{"compound": "rhombohedral YOF", "space_group": "R-3m", "system": "C on F's site", "method": "G0W0@r²SCAN + r²SCAN relaxation energies", "remark": "an unsure finite-size correction; the host's gap may be too narrow; not converged with the cell's size; not checked against measurements", "transition level (5+/3+) above E_v [eV]": 2.70}
{"compound": "GaN (gallium mononitride)", "system": "In-vacancy pair (InGa–VN), spin magnetic moments of 1 and 0 μB in charge states +2 and +1, respectively", "method": "HISS", "remark": "this method missed its lab check", "double donor level (2+/+) above E_v [eV]": 0.49, "double donor level (2+/+) below E_c [eV]": 3.57}
{"compound": "Si (elemental silicon)", "system": "Zn-Na pair (Zn_Si–Na_i), most stable geometry for each charge state", "method": "HSE06 hybrid DFT", "acceptor level (0/-) above E_v [eV]": 0.30, "pressure coefficient of the energy separation from the VBM up to the (0/-1) level [meV/GPa]": -8, "d[E_C − ε(0/-1)]/dP [meV/GPa]": -10}
{"compound": "α-quartz silicon(IV) oxide", "space_group": "P3_221, no. 154", "system": "Au replacing Si (AuSi), spin magnetic moments of 0 and 1 μB in charge states -1 and -2, respectively", "method": "r2SCAN meta-GGA", "remark": "this method missed its lab check", "double acceptor level (-/2-) above E_v [eV]": 4.96, "double acceptor level (-/2-) below E_c [eV]": 1.65}
{"compound": "β-trisilicon tetranitride", "space_group": "P6_3/m, no. 176", "system": "Mn replacing Si (MnSi), most stable geometry for each charge state", "method": "HSE06 hybrid DFT", "remark": "not checked against measurements", "double acceptor level (-/2-) above E_v [eV]": 2.91, "pressure coefficient of the energy separation from the VBM up to the (-1/-2) level [meV/GPa]": 26, "d[E_C − ε(-1/-2)]/dP [meV/GPa]": -12}
{"compound": "ruthenium atom replacing platinum in a free-standing 1T-PtS2 monolayer", "method": "r²SCAN+rVV10", "remark": "such values missed their lab check", "double acceptor level (-/2-) above E_v [eV]": 2.66, "double acceptor level (-/2-) below E_c [eV]": -0.60, "CTL (-1/-2) w.r.t. vacuum [eV]": -4.02}
{"compound": "t-hafnium(IV) oxide", "system": "interstitial Ni (Ni_i)", "method": "r²SCAN with HSE06 band edges", "remark": "a lower state may be missing; less sure for a partly filled d or f shell; a charge may not be stable; the host's gap may be too narrow", "transition level (4+/3+) above E_v [eV]": 1.79, "transition level (4+/3+) below E_c [eV]": 4.58, "triple donor level (3+/2+) above E_v [eV]": 1.85, "triple donor level (3+/2+) below E_c [eV]": 4.51}
{"compound": "β-gallium sesquioxide", "space_group": "C2/m, no. 12", "system": "Re replacing Ga (ReGa), most stable geometry for each charge state", "method": "DD-r²SCAN", "remark": "not checked against measurements", "double donor level (2+/+) above E_v [eV]": 2.25, "pressure coefficient of the energy separation from the VBM up to the (+2/+1) level [meV/GPa]": 3, "d[E_C − ε(+2/+1)]/dP [meV/GPa]": 42}
{"compound": "zinc-blende InP", "space_group": "F-43m", "system": "interstitial Al", "method": "DD-RSH-CAM", "remark": "a lower state may be missing; this method missed its lab check", "triple donor level (3+/2+) above E_v [eV]": 0.81, "triple donor level (3+/2+) below E_c [eV]": 0.64, "double donor level (2+/+) above E_v [eV]": 1.18, "double donor level (2+/+) below E_c [eV]": 0.27}
{"compound": "InGaZnO4 (indium gallium zinc oxide)", "space_group": "P2/m, no. 10", "system": "Sn-vacancy pair (SnGa–VO), cation-ordered structure, O site coordinated by 1 Ga + 3 In, average distance 2.15 Å, total magnetic moment 0 μB for q = +3 and 1 μB for q = +2, metastable configuration for q = +2", "method": "DD-r²SCAN", "remark": "one charge is never the lowest (negative U); the pair isn't bound at some charges", "triple donor level (3+/2+) above E_v [eV]": 2.14, "triple donor level (3+/2+) below E_c [eV]": 1.94}
{"compound": "3C-carborundum", "system": "vacancy-H pair (V_C–H_i), most stable geometry for each charge state", "method": "r2SCAN meta-GGA", "remark": "not checked against measurements", "donor level (+/0) above E_v [eV]": 1.64, "pressure coefficient of the energy separation from the VBM up to the (+1/0) level [meV/GPa]": 2, "d[E_C − ε(+1/0)]/dP [meV/GPa]": -4}
{"compound": "Si2ON2", "space_group": "Cmc21", "system": "Sb on Si's site", "method": "HSE06 hybrid DFT", "remark": "a charge may not be stable; the host's gap may be too narrow; this method missed its lab check", "donor level (+/0) above E_v [eV]": 3.19, "donor level (+/0) below E_c [eV]": 3.41, "acceptor level (0/-) above E_v [eV]": 3.27, "acceptor level (0/-) below E_c [eV]": 3.33}
{"compound": "cubic Sc2O3", "space_group": "Ia-3", "system": "Cu on Sc's site, on the 8a site with 6 O neighbours at a mean 2.12 Å", "method": "G0W0@r²SCAN + r²SCAN relaxation energies", "remark": "less sure for a partly filled d or f shell; the carriers may be the host's own; a charge may not be stable; the host's gap may be too narrow; a doubtful quasiparticle; not converged with the cell's size; not checked against measurements", "double donor level (2+/+) above E_v [eV]": 0.55}
{"compound": "Se_ad on free-standing ML 2H-WS2", "method": "r²SCAN+rVV10 + spin-orbit coupling", "remark": "such values missed their lab check", "acceptor level (0/-) above E_v [eV]": 2.12, "acceptor level (0/-) below E_c [eV]": -0.41, "CTL (0/-1) w.r.t. vacuum [eV]": -3.60}
{"compound": "HfZrO4", "space_group": "P21", "system": "interstitial N, an ordered alloy", "method": "HSE06 hybrid DFT", "remark": "a lower state may be missing; the host's gap may be too narrow; this method missed its lab check", "transition level (-/3-) above E_v [eV]": 3.37, "transition level (-/3-) below E_c [eV]": 2.38}
{"compound": "monoclinic zirconium(IV) oxide", "space_group": "P2_1/c, no. 14", "system": "Os replacing Zr (OsZr), spin magnetic moments of 0 and 1 μB in charge states -2 and -3, respectively, metastable in charge state -2", "method": "DD-r²SCAN", "remark": "one charge is never the lowest (negative U)", "triple acceptor level (2-/3-) above E_v [eV]": 5.09, "triple acceptor level (2-/3-) below E_c [eV]": 0.92}
{"compound": "zinc-blende boron nitride", "system": "interstitial Co (Co_i)", "method": "G0W0@r²SCAN + r²SCAN relaxation energies", "remark": "a lower state may be missing; less sure for a partly filled d or f shell; an unsure finite-size correction; the host's gap may be too narrow; not converged with the cell's size; not checked against measurements", "triple donor level (3+/2+) above E_v [eV]": 0.55}
{"compound": "carbon atom replacing sulfur in a free-standing 1T-HfS2 monolayer", "method": "r²SCAN+rVV10 + spin-orbit coupling", "remark": "the same atoms are lower as another defect; such values missed their lab check", "donor level (+/0) above E_v [eV]": 0.45, "donor level (+/0) below E_c [eV]": 1.12, "CTL (+1/0) w.r.t. vacuum [eV]": -6.19, "transition level (0/2-) above E_v [eV]": 0.85, "transition level (0/2-) below E_c [eV]": 0.71, "CTL (0/-2) w.r.t. vacuum [eV]": -5.79}
{"compound": "B-diniobium pentoxide", "space_group": "C2/c, no. 15", "system": "Ga replacing Nb (GaNb)", "method": "DD-RSH-CAM", "acceptor level (0/-) above E_v [eV]": 1.53, "acceptor level (0/-) below E_c [eV]": 3.44, "double acceptor level (-/2-) above E_v [eV]": 2.20, "double acceptor level (-/2-) below E_c [eV]": 2.76}
{"compound": "ordered InAs0.25P0.75", "space_group": "P-43m, no. 215", "system": "interstitial Ta (Ta_i), atomically ordered alloy", "method": "r²SCAN+rVV10 with HSE06 band edges", "remark": "a lower state may be missing; spin-orbit coupling matters here, and is left out; less sure for a partly filled d or f shell; an unsure finite-size correction; a charge may not be stable", "transition level (4+/3+) above E_v [eV]": 0.38, "transition level (4+/3+) below E_c [eV]": 0.76, "triple donor level (3+/2+) above E_v [eV]": 0.51, "triple donor level (3+/2+) below E_c [eV]": 0.64}
{"compound": "ordered In0.75Al0.25As", "space_group": "P-43m, no. 215", "system": "interstitial Ni (Ni_i), atomically ordered alloy", "method": "HSE06 hybrid DFT", "remark": "a lower state may be missing; spin-orbit coupling matters here, and is left out; less sure for a partly filled d or f shell; this method missed its lab check", "donor level (+/0) above E_v [eV]": 0.97, "donor level (+/0) below E_c [eV]": 0.07}
{"compound": "alpha-Al2O3", "space_group": "R-3c", "system": "interstitial Fe", "method": "DD-RSH-CAM", "remark": "a lower state may be missing; less sure for a partly filled d or f shell; the host's gap may be too wide; this method missed its lab check", "triple donor level (3+/2+) above E_v [eV]": 3.25, "triple donor level (3+/2+) below E_c [eV]": 6.73, "double donor level (2+/+) above E_v [eV]": 6.73, "double donor level (2+/+) below E_c [eV]": 3.25, "transition level (+/-) above E_v [eV]": 8.91, "transition level (+/-) below E_c [eV]": 1.07}
{"compound": "InAl7N8", "space_group": "Cm", "system": "O on N's site, an ordered alloy, on the 4b site with 3 Al + 1 In neighbours at a mean 1.92 Å", "method": "HSE06 hybrid DFT", "remark": "a lower state may be missing; a charge may not be stable; the host's gap may be too narrow; this method missed its lab check", "donor level (+/0) above E_v [eV]": 4.22, "donor level (+/0) below E_c [eV]": 0.33, "acceptor level (0/-) above E_v [eV]": 4.28, "acceptor level (0/-) below E_c [eV]": 0.27}
{"compound": "Se_Sn in free-standing puckered monolayer SnSe", "method": "r²SCAN+rVV10 + spin-orbit coupling", "remark": "one charge is never the lowest in HSE06 (negative U); such values missed their lab check", "double donor level (2+/+) above E_v [eV]": -0.26, "double donor level (2+/+) below E_c [eV]": 1.56, "CTL (+2/+1) w.r.t. vacuum [eV]": -4.90}